Simulation summary

## Ca2Cu3 (Cmcm)
r²SCAN results
density: 4.26 g/cm³
energy above competing phases: 29 meV/atom
cohesive energy: 3.25 eV/atom
states at Fermi level: 0.46 per eV per atom

## CuIn$_{2}$PS$_{2}$ (I$\bar{4}$m2)
r²SCAN results
density: 4.74 g/cm³
energy above competing phases: 16 meV/atom
cohesive energy: 3.53 eV/atom

## Ga$_{35}$MgN$_{36}$ (P3m1), ISPIN = 1
r²SCAN results
density: 6.00 g/cm³
cohesive energy: 4.43 eV/atom
states at Fermi level: 0.14 per eV per atom

## AgInS$_{5}$Zn$_{3}$ (C222$_{1}$)
r²SCAN results
density: 4.49 g/cm³
energy above competing phases: 18 meV/atom
cohesive energy: 3.25 eV/atom

## Hf$_{4}$N$_{3}$Zn (P6$_{3}$/mmc)
PBEsol results
density: 12.82 g/cm³
energy above competing phases: 48 meV/atom
states at Fermi level: 0.38 per eV per atom

## HgCdSe2 (P-4m2)
r2SCAN+rVV10 results
density: 6.81 g/cm³
energy above competing phases: 17 meV/atom
cohesive energy: 2.33 eV/atom

## Ag$_{2}$GeSSe$_{2}$ (Cmc2$_{1}$)
r2SCAN+rVV10 results
density: 5.54 g/cm³
energy above competing phases: 31 meV/atom
cohesive energy: 3.37 eV/atom

## HgHfS2 (P2/m)
vdW-DF3-opt2 results
density: 7.40 g/cm³
energy above competing phases: 28 meV/atom
states at Fermi level: 0.22 per eV per atom

## Ga$_{3}$NO$_{3}$ (Ima2)
r²SCAN results
density: 6.24 g/cm³
energy above competing phases: 66 meV/atom
cohesive energy: 4.69 eV/atom

## Au$_{2}$Na$_{3}$Pb (Fmm2)
r²SCAN results
density: 7.65 g/cm³
energy above competing phases: 14 meV/atom
states at Fermi level: 0.23 per eV per atom

## Au$_{3}$Br$_{8}$K$_{3}$ (C2/c)
r2SCAN+rVV10 results
density: 5.29 g/cm³
energy above competing phases: 10 meV/atom
cohesive energy: 2.83 eV/atom

## hexagonal Ni$_{3}$Sn
r²SCAN results
density: 9.77 g/cm³
energy above competing phases: 8 meV/atom
cohesive energy: 4.43 eV/atom
states at Fermi level: 0.51 per eV per atom

## CsPt$_{2}$Se$_{3}$ (R$\bar{3}$m)
r2SCAN+rVV10 results
density: 7.55 g/cm³
energy above competing phases: -33 meV/atom
cohesive energy: 4.28 eV/atom

## smithite (AgAsS$_{2}$) (C2/c)
r2SCAN+rVV10 results
density: 4.95 g/cm³
energy above competing phases: 7 meV/atom
cohesive energy: 3.27 eV/atom
experimental value: density 4.88 g/cm³ (smithite, directly measured on mineral)

## As$_{2}$In$_{2}$Sr (P6$_{3}$/mmc)
r2SCAN+rVV10 results
density: 5.52 g/cm³
energy above competing phases: -62 meV/atom
cohesive energy: 3.46 eV/atom

## Th2Ge (I4/mcm)
r²SCAN results
density: 10.62 g/cm³
energy above competing phases: -12 meV/atom
cohesive energy: 5.89 eV/atom
states at Fermi level: 0.60 per eV per atom